Formula & Space group & Case & Theory & Remark & Result \\
\hline
CrTi$_{3}$CN$_{3}$ & R3m & substitutional tin on the titanium site (SnTi) (site 1 of 3), 16.7% Sn doping & vdW-DF-cx & - & N(E) within ~0.4 eV of E$_{F}$ 0.343 states/eV per atom; electron spin polarization in an energy window around E$_{F}$ 3.80 %; net μ$_{spin}$ per cell 4.372 Bohr magnetons; largest single-site spin moment (m$_{max}$) 2.352 Bohr magnetons \\
PtSnTe$_{4}$ & P$\bar{1}$ & - & LDA & - & R(589 nm) 58.01 %; n at 589 nm 3.518; extinction coefficient κ (λ = 589 nm) 3.619; n at 193 nm 1.159; extinction coefficient κ (λ = 193 nm) 1.911 \\
Mg4AgIn5 & P4/mmm & neutral Mg-on-In antisite (site 1 of 3), 40-atom cell & r²SCAN & - & N(E) within ~0.4 eV of E$_{F}$ 0.370 states/eV per atom \\
Na$_{2}$Sb$_{2}$Se$_{3}$S & Pm & - & PET-OMat-S (machine-learned potential) & - & compression modulus 33 GPa \\
SnPb$_{4}$SSe$_{4}$ & I4/m & (100) surface, 19.1 Å thick & HSE06 & - & electron affinity (EA) 3.50 eV \\
Li2TaO3 & C2/m & neutral Li vacancy (site 3 of 3), 36-atom cell, from the pure elements & TM & doubtful: it includes the strain energy of another functional's geometry & energy of formation 1.91 eV \\
WTa$_{2}$Si$_{2}$ & P4/mbm & - & MACE-MPA-0 (machine-learned potential) & - & compression modulus 302 GPa \\
Cu2ZnSnSe4 & I-42m & Ru substituting for Cu, 1 in 8 & HSE06 & doubtful: it includes the strain energy of another functional's geometry & substitution energy E$_{sub}$ 1.90 eV \\
Pb$_{2}$MgSe$_{3}$ & P$\bar{3}$m1 & substitutional iodine on the selenium site (ISe) (next to 6 Pb), 1/12 substitution & PBEsol & doubtful & substitution energy E$_{sub}$ 0.74 eV \\
hexagonal HgO & - & substitutional iridium on the mercury site (IrHg), 8.33% Ir doping & LDA & - & net μ$_{spin}$ per cell 1.097 Bohr magnetons; largest single-site spin moment (m$_{max}$) 0.737 Bohr magnetons \\
Hf$_{4}$Se & I$\bar{4}$2d & (100) surface, 16.5 Å thick & optB88-vdW & - & N(E) within ~0.2 eV of E$_{F}$ 0.679 states/eV per atom \\
La5As4Bi & I4/mmm & neutral Bi interstitial, 30-atom cell & PBEsol & - & N(E) within ~0.4 eV of E$_{F}$ 0.241 states/eV per atom \\